First-principles data

When Ag diffusion by exchange with a vacancy in titanium carbide (TiC) [Fm-3m] (substitutional on the Ti site, paired with V_Ti) is calculated with r2SCAN, the Bader atomic charge of silver in the transition-state configuration is -0.14 e, the local magnetic moment on Ag in the transition state is 0.0 μB, the transition-state relaxation volume is 12.9 Å^3, the nearest silver-carbon distance at the transition state is 2.01 Å and the nearest silver-titanium distance at the transition state is 2.37 Å.